{"formula": "AlH3(a) → AlH2(a) + H(a) on the Pt(111) facet", "xc": "rev-vdW-DF2", "breaking Al-H bond distance at the TS [Å]": 2.48, "absolute value of the transition-state imaginary frequency, frozen slab [1/cm]": 239, "net Bader charge on the adsorbate in the activated complex [e]": 1.38, "zero-point energy contribution to the forward activation barrier [eV]": -0.04}
{"formula": "surface step AlH3(N(CH3)3)* → H* + AlH2(N(CH3)3)* on Al-precovered Rh(111) (11.9 Al per nm²)", "case": "simulation cell of 1.01 nm² in the surface plane", "xc": "rev-vdW-DF2", "remark": "the barrier may be too high, as the path starts above the reactants' lowest state; the surface itself rearranges; the layer rearranges into a higher form than its reference, and a lower one may exist; the search may have missed a lower arrangement of the layer", "breaking Al-H bond distance at the TS [Å]": 2.60, "absolute value of the transition-state imaginary frequency, frozen slab [1/cm]": 373, "net Bader charge on the adsorbate in the activated complex [e]": -0.04, "zero-point energy contribution to the forward activation barrier [eV]": -0.02}
{"formula": "the reaction AlH3(N(CH3)3)* → AlH2(N(CH3)3)* + H* on Al/Ni-terminated NiAl(110) precovered with 2.1 PF3 per nm²", "case": "0.94 nm² cell", "xc": "rev-vdW-DF2", "breaking Al-H bond distance at the TS [Å]": 2.22, "absolute value of the transition-state imaginary frequency, frozen slab [1/cm]": 266, "net Bader charge on the adsorbate in the activated complex [e]": 0.31, "zero-point energy contribution to the forward activation barrier [eV]": -0.02}
{"formula": "dissociation of adsorbed AlH(CH3)2 into adsorbed Al(CH3)2 and H on Al/Ir-terminated IrAl(110) with 7.8 preadsorbed Cl atoms per nm²", "case": "simulation cell of 1.02 nm² in the surface plane", "xc": "rev-vdW-DF2", "remark": "the saddle has no imaginary mode on a rigid slab; the layer rearranges into a higher form than its reference, and a lower one may exist; the saddle is mainly another motion than the bond's breaking", "breaking Al-H bond distance at the TS [Å]": 1.89, "net Bader charge on the adsorbate in the activated complex [e]": 0.45, "zero-point energy contribution to the forward activation barrier [eV]": 0.00}